First-principles data

With r2SCAN, we obtain for Rh2Ir3 (I4/mmm) an absorption of a small sphere in water (400 to 700 nm) of 6.4 μm²/μm³ and an absorption of a small sphere in water (700 to 1350 nm) of 1.7 μm²/μm³.
With r2SCAN, we obtain for HfSe (I41md, no. 109) an absorption of a small sphere in water (400 to 700 nm) of 14 μm²/μm³ and an absorption of a small sphere in water (700 to 1350 nm) of 3.4 μm²/μm³.
Calculations on La2TaRh3Ge4 (P-4m2, no. 115) with r2SCAN yield an absorption of a small sphere in water (400 to 700 nm) of 17 μm²/μm³ and an absorption of a small sphere in water (700 to 1350 nm) of 5.7 μm²/μm³.
With r2SCAN, we obtain for V5CrAl2 (I4/mmm, no. 139) an absorption of a small sphere in water (400 to 700 nm) of 9.7 μm²/μm³ and an absorption of a small sphere in water (700 to 1350 nm) of 2.8 μm²/μm³.
Calculations on Zr4NiIr (I422, no. 97) with r2SCAN yield an absorption of a small sphere in water (400 to 700 nm) of 15 μm²/μm³ and an absorption of a small sphere in water (700 to 1350 nm) of 4.3 μm²/μm³.
With r2SCAN, we obtain for HfRh4Zn2Ge (P4/mmm, no. 123) an absorption of a small sphere in water (400 to 700 nm) of 11 μm²/μm³ and an absorption of a small sphere in water (700 to 1350 nm) of 4.6 μm²/μm³.
Calculations on Sc6Ni2Ge (Immm, no. 71) with r2SCAN yield an absorption of a small sphere in water (400 to 700 nm) of 17 μm²/μm³ and an absorption of a small sphere in water (700 to 1350 nm) of 5.5 μm²/μm³.
With r2SCAN, we obtain for TiPd5Al (P4/mmm, no. 123) an absorption of a small sphere in water (400 to 700 nm) of 8.1 μm²/μm³ and an absorption of a small sphere in water (700 to 1350 nm) of 2.1 μm²/μm³.
Calculations on ScIr2 (P63/mmc) with r2SCAN yield an absorption of a small sphere in water (400 to 700 nm) of 9.9 μm²/μm³ and an absorption of a small sphere in water (700 to 1350 nm) of 3.1 μm²/μm³.
With r2SCAN, we obtain for Y2Ni12P7 (P-6, no. 174) an absorption of a small sphere in water (400 to 700 nm) of 18 μm²/μm³ and an absorption of a small sphere in water (700 to 1350 nm) of 6.3 μm²/μm³.
Calculations on Mg4NiAu3 (P4/mmm, no. 123) with r2SCAN yield an absorption of a small sphere in water (400 to 700 nm) of 11 μm²/μm³ and an absorption of a small sphere in water (700 to 1350 nm) of 2.7 μm²/μm³.
Calculations on Ca5Mg4Rh4 (I4/m) with r2SCAN yield an absorption of a small sphere in water (400 to 700 nm) of 22 μm²/μm³ and an absorption of a small sphere in water (700 to 1350 nm) of 5.8 μm²/μm³.
Calculations on SrAg6Ge2 (P4/mmm, no. 123) with r2SCAN yield an absorption of a small sphere in water (400 to 700 nm) of 20 μm²/μm³ and an absorption of a small sphere in water (700 to 1350 nm) of 6.9 μm²/μm³.
With r2SCAN, we obtain for Cu2AuAl (I4/mmm, no. 139) an absorption of a small sphere in water (400 to 700 nm) of 19 μm²/μm³ and an absorption of a small sphere in water (700 to 1350 nm) of 3.5 μm²/μm³.
With r2SCAN, we obtain for Gd5Ga3 (P4/ncc, no. 130) an absorption of a small sphere in water (400 to 700 nm) of 21 μm²/μm³ and an absorption of a small sphere in water (700 to 1350 nm) of 5.3 μm²/μm³.
With r2SCAN, we obtain for TaRu2P (Cmcm, no. 63) an absorption of a small sphere in water (400 to 700 nm) of 9.0 μm²/μm³ and an absorption of a small sphere in water (700 to 1350 nm) of 3.1 μm²/μm³.
Calculations on Sr2AgSn8 (P4/mmm) with r2SCAN yield an absorption of a small sphere in water (400 to 700 nm) of 13 μm²/μm³ and an absorption of a small sphere in water (700 to 1350 nm) of 1.9 μm²/μm³.
With r2SCAN, we obtain for Ti6TaIr5 (Immm, no. 71) an absorption of a small sphere in water (400 to 700 nm) of 11 μm²/μm³ and an absorption of a small sphere in water (700 to 1350 nm) of 3.2 μm²/μm³.
With r2SCAN, we obtain for Ti8FeCo2 (C2/m, no. 12) an absorption of a small sphere in water (400 to 700 nm) of 9.5 μm²/μm³ and an absorption of a small sphere in water (700 to 1350 nm) of 3.5 μm²/μm³.
Calculations on Rb2AgHg (P21/m, no. 11) with r2SCAN yield an absorption of a small sphere in water (400 to 700 nm) of 29 μm²/μm³ and an absorption of a small sphere in water (700 to 1350 nm) of 16 μm²/μm³.
With r2SCAN, we obtain for La3Y5S8 (R-3m, no. 166) an absorption of a small sphere in water (400 to 700 nm) of 60 μm²/μm³ and an absorption of a small sphere in water (700 to 1350 nm) of 4.3 μm²/μm³.
Calculations on Ca3Mg9Zn2 (Immm, no. 71) with r2SCAN yield an absorption of a small sphere in water (400 to 700 nm) of 20 μm²/μm³ and an absorption of a small sphere in water (700 to 1350 nm) of 2.7 μm²/μm³.
With r2SCAN, we obtain for SrIr3 (R-3m, no. 166) an absorption of a small sphere in water (400 to 700 nm) of 12 μm²/μm³ and an absorption of a small sphere in water (700 to 1350 nm) of 3.6 μm²/μm³.
With r2SCAN, we obtain for TmP (Fm-3m, no. 225) an absorption of a small sphere in water (400 to 700 nm) of 12 μm²/μm³ and an absorption of a small sphere in water (700 to 1350 nm) of 4.0 μm²/μm³.
Calculations on Mg8InGa2 (C2/m, no. 12) with r2SCAN yield an absorption of a small sphere in water (400 to 700 nm) of 7.0 μm²/μm³ and an absorption of a small sphere in water (700 to 1350 nm) of 2.5 μm²/μm³.
Calculations on CaMgCu (P-62m, no. 189) with r2SCAN yield an absorption of a small sphere in water (400 to 700 nm) of 33 μm²/μm³ and an absorption of a small sphere in water (700 to 1350 nm) of 2.9 μm²/μm³.
With r2SCAN, we obtain for Ca2IrCuN (P4/mmm) an absorption of a small sphere in water (400 to 700 nm) of 23 μm²/μm³ and an absorption of a small sphere in water (700 to 1350 nm) of 6.2 μm²/μm³.
Calculations on InNb6Te3Se5 (P-6, no. 174) with r2SCAN yield an absorption of a small sphere in water (400 to 700 nm) of 9.5 μm²/μm³ and an absorption of a small sphere in water (700 to 1350 nm) of 3.1 μm²/μm³.
Calculations on LaPtAl6 (P4/mmm, no. 123) with r2SCAN yield an absorption of a small sphere in water (400 to 700 nm) of 13 μm²/μm³ and an absorption of a small sphere in water (700 to 1350 nm) of 5.0 μm²/μm³.
Calculations on Y5Ru4In (P4/mmm, no. 123) with r2SCAN yield an absorption of a small sphere in water (400 to 700 nm) of 18 μm²/μm³ and an absorption of a small sphere in water (700 to 1350 nm) of 7.6 μm²/μm³.
With r2SCAN, we obtain for YAlSn2 (P4/mmm, no. 123) an absorption of a small sphere in water (400 to 700 nm) of 12 μm²/μm³ and an absorption of a small sphere in water (700 to 1350 nm) of 2.9 μm²/μm³.
Calculations on VWRhPt (Pmmm, no. 47) with r2SCAN yield an absorption of a small sphere in water (400 to 700 nm) of 9.1 μm²/μm³ and an absorption of a small sphere in water (700 to 1350 nm) of 3.5 μm²/μm³.